HISS predicts that hexagonal niobium monoselenide [No. 194] has a lowest optical phonon at the zone centre (negative if imaginary) of 142.6 cm⁻¹.
PET-OMat-S (machine-learned potential) predicts that hexagonal ZrRuZn [No. 189] has a lowest optical phonon at the zone centre (negative if imaginary) of 79.19 cm⁻¹.
optPBE-vdW predicts that tetragonal dibarium nitride [No. 129] has a lowest optical phonon at the zone centre (negative if imaginary) of 31.18 cm⁻¹.
GAM predicts that triclinic ZnPbSn₂P₃Sb [No. 1] has a lowest optical phonon at the zone centre (negative if imaginary) of 54.92 cm⁻¹.
r2SCAN predicts that rhombohedral ordered Cd₀.₈Hg₀.₂Te [No. 160] ([11-20], [0001] shear strain component = +1.5%) has a lowest optical phonon at the zone centre (negative if imaginary) of 17.71 cm⁻¹.
PBEsol predicts that Pb3GeO8 [R-3] has a lowest optical phonon at the zone centre (negative if imaginary) of 22.77 cm⁻¹.
r²SCAN+D3(BJ) predicts that trigonal Sn₂SSeTe₂ [No. 156] ((0001) in-plane biaxial strain of -1%) has a lowest optical phonon at the zone centre (negative if imaginary) of 23.43 cm⁻¹.
r²SCAN+D3(BJ) predicts that rhombohedral HfZrSnS₆ [No. 146] (2 GPa) has a lowest optical phonon at the zone centre (negative if imaginary) of 52.25 cm⁻¹.
SevenNet-l3i5 (machine-learned potential) predicts that monoclinic Lu₂InSn₃O₆ [No. 12] ((010) in-plane biaxial strain of -3%) has a lowest optical phonon at the zone centre (negative if imaginary) of 33.74 cm⁻¹.
EAM (force field) gives TaMo5 [P2/m] (-1% uniaxial strain along [100]) a lowest optical phonon at the zone centre (negative if imaginary) of 140.7 cm⁻¹.
HSE06 predicts that tetragonal W₈Al₃B [No. 89] has a lowest optical phonon at the zone centre (negative if imaginary) of 82.81 cm⁻¹.
r2SCAN gives orthorhombic NbMoPt₄ [No. 47] a lowest optical phonon at the zone centre (negative if imaginary) of 75.13 cm⁻¹.